Computed values

* α-cristobalite SiO2(101) with 4.9 single silanols per nm², reaction O-Ni(C5H5)* + H2O → O-Ni(OH)* + CpH (co-reactant's ligand exchange; following O-H* + NiCp2 → O-Ni(C5H5)* + CpH; the grafted Ni is bonded to one O of the surface), 1.63 nm² cell: ωB97M-V//r2SCAN+rVV10 (remark: not checked against measurements) adsorption energy before reaction (negative if bound) -0.84 eV, reaction energy (from the separated reactants to the separated products) 0.59 eV, reaction energy (from the separated reactants to the adsorbed products, before desorption) 0.10 eV, desorption energy of the gaseous product 0.49 eV
* Ge(001)-(2×1) with all other surface sites capped by Cl, reaction C2H4(g) → C2H4* (addition to dangling bonds; one C atom bonds to each site) at the two atoms of one dimer (bare Ge and bare Ge), 2.56 nm² cell: RPBE//r2SCAN+rVV10 (remark: not checked against measurements) adsorption energy before reaction (negative if bound) -0.32 eV, reaction energy (from the separated reactants to the product) -0.80 eV